{"compound": "BaIrBi2", "space_group": "Cmcm, no. 63", "method": "PET-OMat-S (machine-learned potential)", "E_form [eV atom⁻¹]": -0.4}